Calculated properties

According to GGA-PBEsol, Ta at the (20-21)[1-210] symmetric tilt grain boundary in hcp Ru (one solute atom per 0.72 nm²) (remark: the same calculation in r2SCAN missed its lab check) has a solute segregation energy to the lowest-energy site from a substitutional site in bulk Ru (negative if bound) of -0.57 eV.